First-principles data

We ran DFT-HSE06 on Ge2BiNbO6 in R3 (on the lattice of Sn2BiNbO6) and found that its calculated energy gap is 2.93 eV.